With HSE06, we obtain for a free-standing 2D crystal of GST124 (R3m) (1 layer) (remark: doubtful) an ionisation energy of 5.43 eV. With LDA, we obtain for the V_Se[0] defect (4-fold site) in BaFe2Se3 (Cmcm) (24-atom cell, from the pure elements) (remark: doubtful) an E_form of 3.48 eV. Calculations on SnGe2SiO8 (P2) with SevenNet-l3i5 (machine-learned potential) yield an average volume per atom of 9.8 Å3/atom. With PBEsol, we obtain for the F_O defect (2-fold site) in Na3NO3 (I4cm) (8.33% F) a total spin moment m_s of the cell of 1 μB and a largest atomic spin magnetic moment of 0.461 μB. With HSE06, we obtain for a neutral Ge vacancy (site 3 of 5) in Ge5SiN8 (Pm) (28-atom cell) (remark: doubtful) a calculated largest E_g near the Fermi energy of 1.434 eV. Calculations on the As_Se defect in CdHg2SeTe2 (P3m1) (1 in 4) with r2SCAN yield a calculated HOMO-LUMO gap of 0.000 eV. With PET-MAD-S 1.6 (machine-learned potential), we obtain for the (101) surface of L10 NiCu (P4/mmm) (10.0 Å film) an E_surf of 1.98 J/m². With PBE+D3(BJ), we obtain for P substituting for Se (next to 3 Hf) in HfZrS2Se2 (P3m1) (1 in 8) an a-axis lattice constant of 3.656 Å, a cell length c of 11.66 Å, a ⟨d_NN⟩ (dopant site, 3-fold coordination) of 2.569 Å and a relative change in mean atomic volume of -2.101 %. With HSE06@PBE, we obtain for the InAlN2 (100) surface (Pmn21) (9.9 Å film) a calculated minimum direct energy gap of 2.461 eV. As measured, Al0.5In0.5N (alloy, wurtzite, P63mc) has an optical gap of 2.56 eV (film, sputtered on sapphire, degenerate n-type 10^20-10^21 cm-3, Burstein-Moss shifted). With LDA, we obtain for ScInO3 (P63/mmc) a calculated largest E_g near the Fermi energy of 2.127 eV and a calculated HOMO-LUMO gap of 2.127 eV. With r2SCAN, we obtain for the KLaTi2O6 (100) surface (I-42m) (10.9 Å film) an electron affinity of 3.61 eV. Calculations on La2ScAlO6 (R-3) with PBE (remark: doubtful) yield an effective mass of electrons of 2.86 mₑ.